amorphous InGaZnO4 (a-InGaZnO4), O atom (bonded to 1 In, 1 Ga and 2 Zn; 3.46 Å from the defect) at interstitial H (charge -1; as H on metal; nearest metals Zn at 1.8 Å, Ga at 1.8 Å, In at 2.1 Å, In at 2.7 Å and Zn at 3.1 Å) / HSE06 on r2SCAN geometries (remark: such values missed their lab check; a learned potential made the glass; usually not the lowest form at this charge) / ¹⁷O quadrupolar coupling constant C_Q -1.71 MHz